Relaxed structures from a DFT study of these cases:
- H in place of one Si atom in the top plane of the Si/Ti-terminated TiSi(210) surface; axes b < c < a, H sits at the side of the vacancy
- H in place of one Si atom 0.7 Å below the Si/Ti-terminated TiSi(210) surface; axes b < c < a, H sits at the side of the vacancy
- H in place of one Si atom 3.4 Å below the Si/Ti-terminated TiSi(210) surface; axes b < c < a, H sits at the side of the vacancy
- H in place of one Si atom 5.0 Å below the Si/Ti-terminated TiSi(210) surface; axes b < c < a, H sits at the side of the vacancy

They can include metastable forms, forms that only their symmetry keeps from distorting, and reference structures, such as a clean host or a free molecule. Many lattices were held, and may come from another functional. Learned potentials proposed many of the starting structures, and made any amorphous part.

A slab (1 H, 39 Si and 40 Ti atoms), relaxed in rev-vdW-DF2 with the first 24 atoms held:
80
Lattice="10.9641 0 0 -4.5495 8.8918 0 0 0 24" pbc="T T F"
Si 2.249 3.132 5.5
Si 7.063 4.437 5.5
Si -0.026 7.578 5.5
Si 4.788 8.883 5.5
Ti 0.701 1.08 5.642
Ti 4.493 4.382 5.642
Ti -1.574 5.526 5.642
Ti 2.218 8.828 5.642
Ti 3.853 1.25 6.136
Ti 8.75 2.393 6.136
Ti 1.578 5.696 6.136
Ti 6.475 6.839 6.136
Si 6.18 2.338 6.278
Si 0.03 3.644 6.278
Si 3.905 6.785 6.278
Si -2.245 8.089 6.278
Si -0.157 1.901 7.926
Si 4.657 3.206 7.926
Si -2.432 6.347 7.926
Si 2.382 7.652 7.926
Ti 2.087 3.151 8.068
Ti 6.984 4.295 8.068
Ti -0.188 7.597 8.068
Ti 4.709 8.741 8.068
Ti 1.444 0.031 8.577
Ti 6.35 1.152 8.579
Ti -0.833 4.475 8.575
Ti 4.076 5.598 8.569
Si 3.771 1.112 8.701
Si 8.591 2.405 8.699
Si 1.495 5.558 8.695
Si 6.317 6.854 8.698
Si 8.408 0.677 10.371
Si 2.264 1.978 10.37
Si 6.135 5.125 10.361
Si -0.013 6.422 10.363
Ti -0.313 1.918 10.497
Ti 4.592 3.065 10.492
Ti -2.586 6.367 10.494
Ti 2.306 7.514 10.493
Ti 7.744 3.239 10.974
Ti 1.679 4.388 10.969
Ti 5.476 7.687 10.977
Ti -0.592 8.832 10.982
Si -0.888 4.322 11.137
Si 3.922 5.644 11.134
Si -3.16 8.771 11.144
Si 6.194 1.194 11.153
Si 3.746 3.882 12.735
Si -0.135 0.768 12.762
Si -2.41 5.214 12.752
Si 1.481 8.322 12.768
Ti -0.074 6.257 12.946
Ti 8.239 0.725 12.972
Ti 2.208 1.81 12.97
Ti 5.968 5.177 12.952
Ti 5.332 2.009 13.441
Ti -0.744 3.149 13.438
Ti 3.069 6.434 13.439
Ti -3.006 7.603 13.439
Si 7.622 3.161 13.536
Si 1.54 4.332 13.538
Si 5.358 7.607 13.551
Si -0.718 8.795 13.553
Ti 3.585 4.005 15.214
Ti -0.199 0.637 15.27
Ti -2.498 5.06 15.257
Ti 1.276 8.343 15.292
Si 6.139 3.867 15.373
Si -0.98 7.111 15.385
Si 3.896 8.385 15.445
Si 1.379 2.686 15.474
Ti 3.079 0.763 15.742
Ti 7.898 1.942 15.672
Ti 0.692 5.257 15.688
Ti 5.612 6.342 15.687
Si -0.901 3.171 16.097
Si 2.961 6.307 16.111
Si -3.189 7.642 16.105
H 4.855 0.601 16.447

A slab (1 H, 39 Si and 40 Ti atoms), relaxed in rev-vdW-DF2 with the first 24 atoms held:
80
Lattice="10.9641 0 0 -4.5495 8.8918 0 0 0 24" pbc="T T F"
Si 2.249 3.132 5.5
Si 7.063 4.437 5.5
Si -0.026 7.578 5.5
Si 4.788 8.883 5.5
Ti 0.701 1.08 5.642
Ti 4.493 4.382 5.642
Ti -1.574 5.526 5.642
Ti 2.218 8.828 5.642
Ti 3.853 1.25 6.136
Ti 8.75 2.393 6.136
Ti 1.578 5.696 6.136
Ti 6.475 6.839 6.136
Si 6.18 2.338 6.278
Si 0.03 3.644 6.278
Si 3.905 6.785 6.278
Si -2.245 8.089 6.278
Si -0.157 1.901 7.926
Si 4.657 3.206 7.926
Si -2.432 6.347 7.926
Si 2.382 7.652 7.926
Ti 2.087 3.151 8.068
Ti 6.984 4.295 8.068
Ti -0.188 7.597 8.068
Ti 4.709 8.741 8.068
Ti 1.444 0.03 8.578
Ti 6.347 1.153 8.584
Ti -0.833 4.476 8.572
Ti 4.076 5.597 8.573
Si 3.768 1.113 8.699
Si 8.591 2.406 8.697
Si 1.496 5.558 8.695
Si 6.316 6.853 8.696
Si 8.404 0.682 10.364
Si 2.266 1.974 10.378
Si 6.133 5.124 10.359
Si -0.01 6.424 10.365
Ti -0.313 1.918 10.492
Ti 4.584 3.068 10.486
Ti -2.587 6.367 10.488
Ti 2.313 7.517 10.482
Ti 7.746 3.245 10.97
Ti 1.685 4.385 10.969
Ti 5.471 7.687 10.969
Ti -0.592 8.835 10.977
Si -0.884 4.324 11.135
Si 3.921 5.636 11.143
Si -3.16 8.768 11.145
Si 6.193 1.212 11.179
Si 1.489 8.305 12.727
Si -0.137 0.769 12.756
Si 3.765 3.852 12.756
Si -2.408 5.22 12.751
Ti 8.254 0.713 12.947
Ti 5.974 5.173 12.945
Ti 2.203 1.796 12.99
Ti -0.076 6.252 12.955
Ti -0.75 3.15 13.428
Ti 3.069 6.431 13.443
Ti -3.002 7.602 13.447
Si 7.629 3.169 13.519
Si 1.542 4.329 13.531
Si 5.366 7.601 13.539
Ti 5.36 1.957 13.607
Si -0.711 8.76 13.551
Ti 3.564 3.984 15.234
Ti 1.363 8.24 15.194
Ti -0.19 0.637 15.267
Ti -2.5 5.072 15.258
H 5.968 1.228 15.362
Si 6.14 3.91 15.369
Si -0.964 7.156 15.445
Si 3.931 8.359 15.449
Si 1.319 2.728 15.481
Ti 2.886 0.788 15.643
Ti 7.815 1.892 15.609
Ti 0.679 5.259 15.679
Ti 5.609 6.348 15.68
Si -0.953 3.164 16.076
Si 2.968 6.282 16.122
Si -3.208 7.629 16.112

A slab (1 H, 39 Si and 40 Ti atoms), relaxed in rev-vdW-DF2 with the first 24 atoms held:
80
Lattice="10.9641 0 0 -4.5495 8.8918 0 0 0 24" pbc="T T F"
Si 2.249 3.132 5.5
Si 7.063 4.437 5.5
Si -0.026 7.578 5.5
Si 4.788 8.883 5.5
Ti 0.701 1.08 5.642
Ti 4.493 4.382 5.642
Ti -1.574 5.526 5.642
Ti 2.218 8.828 5.642
Ti 3.853 1.25 6.136
Ti 8.75 2.393 6.136
Ti 1.578 5.696 6.136
Ti 6.475 6.839 6.136
Si 6.18 2.338 6.278
Si 0.03 3.644 6.278
Si 3.905 6.785 6.278
Si -2.245 8.089 6.278
Si -0.157 1.901 7.926
Si 4.657 3.206 7.926
Si -2.432 6.347 7.926
Si 2.382 7.652 7.926
Ti 2.087 3.151 8.068
Ti 6.984 4.295 8.068
Ti -0.188 7.597 8.068
Ti 4.709 8.741 8.068
Ti 1.444 0.03 8.577
Ti 6.352 1.151 8.571
Ti -0.833 4.475 8.576
Ti 4.076 5.597 8.572
Si 3.77 1.112 8.698
Si 8.592 2.409 8.699
Si 1.497 5.557 8.697
Si 6.317 6.854 8.698
Si 8.413 0.683 10.368
Si 2.264 1.978 10.37
Si 6.135 5.124 10.365
Si -0.01 6.427 10.361
Ti -0.313 1.926 10.497
Ti 4.588 3.065 10.492
Ti -2.591 6.364 10.495
Ti 2.317 7.515 10.492
Ti 7.748 3.247 10.976
Ti 1.68 4.387 10.976
Ti 5.472 7.687 10.97
Ti -0.588 8.838 10.977
Si 6.203 1.2 11.137
Si -0.887 4.332 11.144
Si 3.925 5.639 11.142
Si -3.157 8.768 11.146
Si -0.139 0.773 12.762
Si 3.753 3.877 12.754
Si -2.386 5.249 12.784
Si 1.475 8.337 12.755
Ti -0.036 6.258 12.911
Ti 8.239 0.732 12.965
Ti 2.204 1.807 12.967
Ti 5.973 5.16 12.954
Ti 5.344 1.997 13.427
Ti -0.727 3.164 13.435
Ti 3.055 6.444 13.436
Ti -3.025 7.609 13.452
Si 5.352 7.606 13.539
Si 7.647 3.177 13.55
Si 1.556 4.33 13.558
Si -0.723 8.731 13.559
Ti -0.201 0.648 15.277
Ti 3.63 3.886 15.265
Ti -2.507 5.157 15.285
Ti 1.318 8.275 15.276
Si 3.907 8.366 15.43
Si 1.35 2.724 15.469
Si 6.205 3.906 15.454
Ti 2.943 0.707 15.678
Ti 7.909 1.92 15.69
Ti 0.692 5.384 15.656
Ti 5.602 6.354 15.676
Si 5.256 1.786 16.078
Si -0.9 3.258 16.104
Si 3.026 6.253 16.099
H 0.128 7.119 16.135
Si -3.208 7.61 16.076

A slab (1 H, 39 Si and 40 Ti atoms), relaxed in rev-vdW-DF2 with the first 24 atoms held:
80
Lattice="10.9641 0 0 -4.5495 8.8918 0 0 0 24" pbc="T T F"
Si 2.249 3.132 5.5
Si 7.063 4.437 5.5
Si -0.026 7.578 5.5
Si 4.788 8.883 5.5
Ti 0.701 1.08 5.642
Ti 4.493 4.382 5.642
Ti -1.574 5.526 5.642
Ti 2.218 8.828 5.642
Ti 3.853 1.25 6.136
Ti 8.75 2.393 6.136
Ti 1.578 5.696 6.136
Ti 6.475 6.839 6.136
Si 6.18 2.338 6.278
Si 0.03 3.644 6.278
Si 3.905 6.785 6.278
Si -2.245 8.089 6.278
Si -0.157 1.901 7.926
Si 4.657 3.206 7.926
Si -2.432 6.347 7.926
Si 2.382 7.652 7.926
Ti 2.087 3.151 8.068
Ti 6.984 4.295 8.068
Ti -0.188 7.597 8.068
Ti 4.709 8.741 8.068
Ti 1.443 0.029 8.572
Ti 6.353 1.152 8.572
Ti -0.83 4.477 8.58
Ti 4.076 5.596 8.572
Si 3.772 1.11 8.698
Si 8.592 2.409 8.698
Si 1.496 5.559 8.698
Si 6.316 6.854 8.695
Si 8.413 0.681 10.365
Si 2.264 1.979 10.364
Si 6.136 5.124 10.363
Si -0.006 6.427 10.373
Ti -0.312 1.927 10.494
Ti 4.589 3.065 10.492
Ti -2.586 6.368 10.489
Ti 2.315 7.513 10.497
Ti 7.752 3.246 10.974
Ti 1.684 4.388 10.973
Ti 5.472 7.686 10.967
Ti -0.593 8.835 10.982
Si 6.202 1.198 11.139
Si 3.924 5.639 11.141
Si -3.16 8.769 11.135
Si -0.881 4.334 11.152
Si -0.139 0.762 12.752
Si 3.763 3.877 12.754
Si -2.41 5.242 12.76
Si 1.47 8.326 12.754
Ti 8.239 0.724 12.958
Ti 2.204 1.807 12.953
Ti 5.975 5.163 12.955
Ti -0.074 6.249 13.008
Ti 5.361 2.005 13.434
Ti -0.724 3.14 13.426
Ti 3.056 6.443 13.438
Ti -3.028 7.616 13.426
Si 1.561 4.322 13.54
Si 5.354 7.597 13.537
Si 7.659 3.177 13.551
Si -0.72 8.753 13.568
H -0.632 6.204 14.903
Ti -0.186 0.614 15.265
Ti 3.633 3.9 15.263
Ti -2.346 5.178 15.258
Ti 1.337 8.357 15.251
Si 1.356 2.693 15.441
Si 6.251 3.936 15.446
Si 3.906 8.365 15.426
Ti 2.961 0.765 15.671
Ti 7.9 1.903 15.685
Ti 0.717 5.215 15.682
Ti 5.629 6.381 15.69
Si 5.267 1.826 16.095
Si -0.894 3.186 16.108
Si 2.987 6.267 16.109
Si -3.149 7.615 16.07

A slab (1 H, 39 Si and 40 Ti atoms), relaxed in rev-vdW-DF2 with the first 24 atoms held:
80
Lattice="10.9641 0 0 -4.5495 8.8918 0 0 0 24" pbc="T T F"
Si 2.249 3.132 5.5
Si 7.063 4.437 5.5
Si -0.026 7.578 5.5
Si 4.788 8.883 5.5
Ti 0.701 1.08 5.642
Ti 4.493 4.382 5.642
Ti -1.574 5.526 5.642
Ti 2.218 8.828 5.642
Ti 3.853 1.25 6.136
Ti 8.75 2.393 6.136
Ti 1.578 5.696 6.136
Ti 6.475 6.839 6.136
Si 6.18 2.338 6.278
Si 0.03 3.644 6.278
Si 3.905 6.785 6.278
Si -2.245 8.089 6.278
Si -0.157 1.901 7.926
Si 4.657 3.206 7.926
Si -2.432 6.347 7.926
Si 2.382 7.652 7.926
Ti 2.087 3.151 8.068
Ti 6.984 4.295 8.068
Ti -0.188 7.597 8.068
Ti 4.709 8.741 8.068
Ti 1.442 0.026 8.575
Ti 6.35 1.146 8.563
Ti -0.831 4.471 8.608
Ti 4.078 5.596 8.57
Si 3.771 1.115 8.694
Si 8.591 2.406 8.683
Si 1.494 5.561 8.696
Si 6.323 6.848 8.704
Si 8.419 0.686 10.359
Si 2.265 1.99 10.359
Si 6.175 5.128 10.394
Si -0.023 6.413 10.374
Ti -0.315 1.979 10.494
Ti 4.589 3.078 10.483
Ti -2.582 6.379 10.506
Ti 2.311 7.512 10.489
Ti 7.741 3.229 10.922
Ti 1.668 4.398 10.968
Ti 5.485 7.697 10.967
Ti -0.593 8.832 10.965
Si 6.198 1.199 11.123
Si 3.941 5.649 11.138
Si -3.157 8.793 11.136
Si -0.981 4.417 11.256
Si -0.134 0.792 12.734
Si 1.494 8.344 12.748
Si 3.782 3.905 12.752
Ti 8.246 0.745 12.941
Ti 2.203 1.857 12.949
Ti 6.03 5.212 12.968
Ti -0.042 6.297 12.955
H 7.896 5.812 13.244
Ti 5.395 2.038 13.424
Ti -0.681 3.155 13.426
Ti 3.087 6.474 13.428
Ti -3.006 7.671 13.439
Si 7.703 3.257 13.454
Si 1.574 4.378 13.529
Si 5.369 7.639 13.539
Si -0.709 8.845 13.522
Ti -2.474 5.179 15
Ti -0.192 0.699 15.242
Ti 3.641 3.963 15.254
Ti 1.353 8.411 15.252
Si 1.333 2.782 15.435
Si 6.234 3.96 15.383
Si -0.954 7.229 15.359
Si 3.932 8.409 15.435
Ti 7.909 1.966 15.618
Ti 0.677 5.331 15.647
Ti 2.975 0.884 15.677
Ti 5.623 6.396 15.687
Si 5.285 1.886 16.087
Si -0.928 3.289 16.056
Si 2.991 6.323 16.1
Si -3.186 7.689 16.077

A slab (1 H, 39 Si and 40 Ti atoms), relaxed in rev-vdW-DF2 with the first 24 atoms held:
80
Lattice="10.9641 0 0 -4.5495 8.8918 0 0 0 24" pbc="T T F"
Si 2.249 3.132 5.5
Si 7.063 4.437 5.5
Si -0.026 7.578 5.5
Si 4.788 8.883 5.5
Ti 0.701 1.08 5.642
Ti 4.493 4.382 5.642
Ti -1.574 5.526 5.642
Ti 2.218 8.828 5.642
Ti 3.853 1.25 6.136
Ti 8.75 2.393 6.136
Ti 1.578 5.696 6.136
Ti 6.475 6.839 6.136
Si 6.18 2.338 6.278
Si 0.03 3.644 6.278
Si 3.905 6.785 6.278
Si -2.245 8.089 6.278
Si -0.157 1.901 7.926
Si 4.657 3.206 7.926
Si -2.432 6.347 7.926
Si 2.382 7.652 7.926
Ti 2.087 3.151 8.068
Ti 6.984 4.295 8.068
Ti -0.188 7.597 8.068
Ti 4.709 8.741 8.068
Ti 1.444 0.027 8.578
Ti 6.352 1.147 8.567
Ti -0.829 4.474 8.602
Ti 4.079 5.596 8.567
Si 3.772 1.115 8.695
Si 8.593 2.406 8.682
Si 1.494 5.562 8.697
Si 6.324 6.85 8.703
Si 8.42 0.686 10.363
Si 2.27 1.992 10.361
Si 6.177 5.133 10.395
Si -0.023 6.412 10.381
Ti -0.308 1.97 10.49
Ti 4.593 3.081 10.481
Ti -2.575 6.381 10.504
Ti 2.306 7.514 10.491
Ti 7.74 3.234 10.916
Ti 1.669 4.4 10.97
Ti 5.493 7.696 10.971
Ti -0.588 8.841 10.971
Si 6.203 1.202 11.13
Si 3.937 5.653 11.132
Si -3.148 8.792 11.142
Si -0.975 4.399 11.239
Si -0.123 0.804 12.736
Si 3.777 3.905 12.748
Si 1.493 8.332 12.755
Ti 8.253 0.767 12.948
Ti 2.211 1.862 12.954
Ti 5.974 5.204 12.957
Ti -0.139 6.284 12.986
H -2.15 5.977 13.213
Ti 5.42 2.054 13.429
Ti -0.665 3.169 13.434
Si 7.729 3.324 13.443
Ti 3.12 6.485 13.433
Ti -2.956 7.67 13.45
Si 1.577 4.407 13.531
Si 5.405 7.651 13.535
Si -0.688 8.863 13.543
Ti -2.402 5.214 15.037
Ti -0.161 0.718 15.246
Ti 3.669 3.985 15.253
Ti 1.393 8.446 15.263
Si 1.359 2.805 15.437
Si 6.279 3.986 15.362
Si 3.968 8.428 15.431
Si -0.892 7.282 15.471
Ti 7.945 1.991 15.6
Ti 3.012 0.925 15.691
Ti 0.711 5.351 15.663
Ti 5.674 6.419 15.672
Si 5.322 1.922 16.093
Si -0.895 3.303 16.072
Si 3.029 6.343 16.098
Si -3.146 7.718 16.087

A slab (1 H, 39 Si and 40 Ti atoms), relaxed in rev-vdW-DF2 with the first 24 atoms held:
80
Lattice="10.9641 0 0 -4.5495 8.8918 0 0 0 24" pbc="T T F"
Si 2.249 3.132 5.5
Si 7.063 4.437 5.5
Si -0.026 7.578 5.5
Si 4.788 8.883 5.5
Ti 0.701 1.08 5.642
Ti 4.493 4.382 5.642
Ti -1.574 5.526 5.642
Ti 2.218 8.828 5.642
Ti 3.853 1.25 6.136
Ti 8.75 2.393 6.136
Ti 1.578 5.696 6.136
Ti 6.475 6.839 6.136
Si 6.18 2.338 6.278
Si 0.03 3.644 6.278
Si 3.905 6.785 6.278
Si -2.245 8.089 6.278
Si -0.157 1.901 7.926
Si 4.657 3.206 7.926
Si -2.432 6.347 7.926
Si 2.382 7.652 7.926
Ti 2.087 3.151 8.068
Ti 6.984 4.295 8.068
Ti -0.188 7.597 8.068
Ti 4.709 8.741 8.068
Ti 1.435 0.02 8.573
Ti 6.353 1.155 8.571
Ti -0.819 4.488 8.569
Ti 4.087 5.596 8.563
Si 3.77 1.107 8.684
Si 8.599 2.418 8.693
Si 1.531 5.562 8.72
Si 6.313 6.834 8.72
Si 8.417 0.703 10.356
Si 2.269 1.964 10.352
Si 5.989 5.155 10.402
Si -0.002 6.43 10.36
Ti -0.3 1.922 10.489
Ti 4.595 3.03 10.458
Ti -2.609 6.341 10.488
Ti 2.341 7.533 10.497
Ti 7.751 3.282 10.956
Ti 1.683 4.367 10.951
Ti 5.404 7.655 10.99
Ti -0.578 8.843 10.963
Si 6.219 1.217 11.138
Si -0.863 4.324 11.129
Si -3.166 8.755 11.129
H 3.729 6.638 11.377
Si 3.786 4.023 12.6
Si -0.105 0.777 12.748
Si 1.503 8.362 12.742
Si -2.364 5.236 12.756
Ti 2.246 1.843 12.937
Ti -0.024 6.28 12.939
Ti 8.283 0.747 12.954
Ti 6.038 5.185 12.985
Ti 3.134 6.486 13.307
Ti 5.353 2.052 13.417
Ti -0.676 3.175 13.428
Ti -2.961 7.621 13.441
Si 7.684 3.174 13.531
Si 1.623 4.372 13.494
Si 5.413 7.599 13.53
Si -0.688 8.813 13.529
Ti 3.684 3.935 15.17
Ti 1.396 8.383 15.244
Ti -0.132 0.665 15.255
Ti -2.402 5.108 15.263
Si 1.391 2.76 15.408
Si 6.258 3.945 15.422
Si -0.893 7.202 15.431
Si 3.982 8.387 15.406
Ti 0.751 5.306 15.634
Ti 3.02 0.864 15.672
Ti 7.953 1.934 15.676
Ti 5.681 6.384 15.692
Si 3.051 6.297 16.03
Si 5.318 1.861 16.083
Si -0.848 3.214 16.092
Si -3.129 7.669 16.109

A slab (1 H, 39 Si and 40 Ti atoms), relaxed in rev-vdW-DF2 with the first 24 atoms held:
80
Lattice="10.9641 0 0 -4.5495 8.8918 0 0 0 24" pbc="T T F"
Si 2.249 3.132 5.5
Si 7.063 4.437 5.5
Si -0.026 7.578 5.5
Si 4.788 8.883 5.5
Ti 0.701 1.08 5.642
Ti 4.493 4.382 5.642
Ti -1.574 5.526 5.642
Ti 2.218 8.828 5.642
Ti 3.853 1.25 6.136
Ti 8.75 2.393 6.136
Ti 1.578 5.696 6.136
Ti 6.475 6.839 6.136
Si 6.18 2.338 6.278
Si 0.03 3.644 6.278
Si 3.905 6.785 6.278
Si -2.245 8.089 6.278
Si -0.157 1.901 7.926
Si 4.657 3.206 7.926
Si -2.432 6.347 7.926
Si 2.382 7.652 7.926
Ti 2.087 3.151 8.068
Ti 6.984 4.295 8.068
Ti -0.188 7.597 8.068
Ti 4.709 8.741 8.068
Ti 1.435 0.021 8.568
Ti 6.347 1.151 8.573
Ti -0.832 4.478 8.567
Si 3.768 1.108 8.684
Si 8.594 2.408 8.693
Si 1.508 5.556 8.711
Ti 4.068 5.635 8.673
Si 6.323 6.83 8.701
Si 8.412 0.687 10.357
Si 2.265 1.957 10.355
Si 6.032 5.129 10.401
Si -0.012 6.417 10.36
Ti -0.306 1.906 10.486
Ti 4.598 3.018 10.471
Ti -2.606 6.332 10.486
H 3.89 6.494 10.505
Ti 2.322 7.518 10.469
Ti 5.417 7.638 10.94
Ti 7.748 3.249 10.959
Ti 1.668 4.356 10.951
Ti -0.592 8.83 10.96
Si 6.21 1.189 11.141
Si -0.875 4.304 11.127
Si -3.168 8.741 11.124
Si 3.761 4.009 12.608
Si -0.122 0.742 12.738
Si 1.495 8.321 12.735
Si -2.383 5.206 12.753
Ti 8.264 0.699 12.944
Ti 2.232 1.815 12.938
Ti -0.039 6.249 12.941
Ti 6.015 5.147 12.978
Ti 5.331 2.026 13.416
Ti -0.697 3.138 13.422
Ti 3.083 6.441 13.421
Ti -2.981 7.595 13.434
Si 7.665 3.138 13.529
Si 1.594 4.332 13.501
Si 5.372 7.554 13.494
Si -0.701 8.781 13.527
Ti -0.152 0.625 15.244
Ti 3.659 3.903 15.183
Ti 1.378 8.346 15.243
Ti -2.42 5.074 15.26
Si 1.368 2.721 15.41
Si 6.236 3.913 15.419
Si -0.91 7.167 15.431
Si 3.963 8.35 15.403
Ti 0.733 5.27 15.646
Ti 3.002 0.829 15.67
Ti 7.931 1.899 15.675
Ti 5.666 6.356 15.678
Si 5.299 1.826 16.081
Si -0.871 3.177 16.088
Si 3.034 6.264 16.077
Si -3.146 7.635 16.101
